{"formula": "ZrHfCAs", "sg": "P4/mmm", "xc": "PBEsol", "remark": "without LO-TO splitting", "ω_max(Γ) [1/cm]": 387}
{"formula": "hexagonal InGaO3", "sg": "P63/mmc", "case": "-1.6% uniaxial strain along [0001]", "xc": "PET-OMat-S (machine-learned potential)", "remark": "without LO-TO splitting", "ω_max(Γ) [1/cm]": 647}
{"formula": "MoTiGe2Si2", "sg": "F222", "xc": "r²SCAN", "remark": "without LO-TO splitting", "ω_max(Γ) [1/cm]": 375}
{"formula": "InAgLi2", "sg": "F-43m", "xc": "PBEsol", "remark": "without LO-TO splitting", "ω_max(Γ) [1/cm]": 359}
{"formula": "rorisite (CaFCl)", "sg": "P4/nmm", "case": "(001) in-plane biaxial strain of -1.5%", "xc": "PBEsol", "remark": "without LO-TO splitting", "ω_max(Γ) [1/cm]": 349}
{"formula": "Zn2CdS3", "sg": "I-4m2", "xc": "PBEsol", "remark": "without LO-TO splitting", "ω_max(Γ) [1/cm]": 317}
{"formula": "hexagonal close-packed titanium", "case": "(0001) in-plane biaxial strain of -2.4%", "xc": "r²SCAN", "remark": "without LO-TO splitting", "ω_max(Γ) [1/cm]": 191}
{"formula": "B2 nickel beryllide", "xc": "PET-OMAD-S (machine-learned potential)", "remark": "without LO-TO splitting", "ω_max(Γ) [1/cm]": 495}
{"formula": "Y2C (yttrium hypocarbide)", "sg": "R-3m", "case": "-3% axial strain in the [0001] direction", "xc": "PET-OMat-S (machine-learned potential)", "remark": "without LO-TO splitting", "ω_max(Γ) [1/cm]": 376}
{"formula": "TlBiS2 (thallium bismuth disulfide)", "sg": "R-3m", "case": "under 2 GPa pressure", "xc": "PET-OMAD-S (machine-learned potential)", "remark": "without LO-TO splitting", "ω_max(Γ) [1/cm]": 243}
{"formula": "stannite-type ZnCu2GeTe4", "xc": "PET-OMAD-S (machine-learned potential)", "remark": "without LO-TO splitting", "ω_max(Γ) [1/cm]": 219}
{"formula": "TiSiC2", "sg": "P3m1", "xc": "LDA", "remark": "without LO-TO splitting", "ω_max(Γ) [1/cm]": 731}